Formula & Space group & System & Functional & Static k value \\
\hline
orthorhombic LiGaSeS & I2$_1$2$_1$2$_1$ & (001) biaxial strain, ε = -0.75% & r²SCAN & 7.7 \\